Simulation summary

## amorphous InGaO_x (In/Ga = 1/5), Ga atom (bonded to 4 O; to 5 O without the defect; 3.06 Å from the defect) at an O vacancy (charge +2; the missing O was bonded to 1 In and 2 Ga; nearest metals Ga at 2.1 Å, Ga at 2.3 Å, In at 2.4 Å, Ga at 3.1 Å and Ga at 3.2 Å)
r²SCAN results
remark: such values missed their lab check; a learned potential made the glass; includes a lasting rearrangement of the glass
⁷¹Ga C_Q: 16.1 MHz
EFG asymmetry parameter η: 0.79

## amorphous GaZnO_x (Ga/Zn = 5/1), Ga atom (bonded to 5 O; 3.91 Å from the defect) at an O vacancy with one H 3.9 Å away (charge +1; as H on metal; the missing O was bonded to 3 Ga; the metals nearest to the vacant site are Ga at 1.8 Å, Ga at 2.1 Å, Ga at 2.4 Å, Ga at 2.9 Å and Ga at 3.2 Å)
HSE06 on r2SCAN geometries results
remark: such values missed their lab check; a learned potential made the glass; the sign means little, as η is near 1
⁷¹Ga C_Q: -20.0 MHz

## amorphous InGaO_x (In/Ga = 1/2), Ga atom (bonded to 4 O; 3.85 Å from the defect) at interstitial H (charge -1; as H on metal; nearest metals Ga at 1.7 Å, Ga at 1.9 Å, In at 3.3 Å, Ga at 3.4 Å and Ga at 3.4 Å)
LAK on r2SCAN geometries results
remark: such values missed their lab check; a learned potential made the glass; usually not the lowest form at this charge
⁷¹Ga C_Q: 22.9 MHz

## amorphous GaZnO_x (Ga/Zn = 2/1), Ga atom (bonded to 4 O at 1.83 to 1.88 Å) (the higher in coupling of 2 such), quenched structure 8, no defects
r2SCAN with semicore states results
remark: such values missed their lab check; a learned potential made the glass
⁷¹Ga C_Q: 16.5 MHz

## Ga2O3 (amorphous), Ga atom (neighbours O at 1.85, 1.85, 1.87 and 1.88 Å; nearest metal Ga at 2.85 Å; 2.23 Å from the defect) at an O vacancy (charge +2; the missing O was bonded to 3 Ga; nearest metals Ga at 2.2 Å, Ga at 2.5 Å, Ga at 2.5 Å, Ga at 3.0 Å and Ga at 3.6 Å)
HSE06 on r2SCAN geometries results
remark: such values missed their lab check; a learned potential made the glass
⁷¹Ga C_Q: 18.2 MHz
EFG asymmetry parameter η: 0.78